| Compound | Symmetry | Functional | Remark | Result |
|---|---|---|---|---|
| tetragonal Fe5 Pt4 | No. 139 | DFT (r2SCAN) | - | mass density 14.19 g/cm³; E$_{hull}$ (compound itself excluded from the hull) 61 meV per atom; atomization energy per atom 5.35 eV per atom; DOS at the Fermi level 0.59 per eV per atom |
| cubic F6 Hf1 V1 | No. 225 | hybrid DFT (HSE06) | - | calculated E$_{gap}$ 3.87 eV |
| Sc2Rh3Au3 | P4mm | DFT (r2SCAN) | - | net spin moment 0.00 μB/atom |
| Ag2AsSe3 | Imm2 | r2SCAN+rVV10 | - | shear modulus G 7 GPa; Young's modulus (Y) 20 GPa |
| rhombohedral Mg3 Rh3 Sn1 | No. 160 | r2SCAN, with independent particles | - | k (film, λ = 193 nm) 1.34; film n at 193 nm 1.38 |
| tetragonal Cd1 Na2 S4 Sn1 | No. 82 | HSEsol | - | calculated E$_{gap}$ 3.00 eV |
| hexagonal Hg2 Tb1 | No. 191 | r2SCAN+D4 | 4f levels left out | calculated E$_{gap}$ 0.00 eV |
| monoclinic Ba2 Ca1 Co1 Cr2 F14 | No. 15 | r2SCAN+U | - | calculated smallest direct gap 3.68 eV |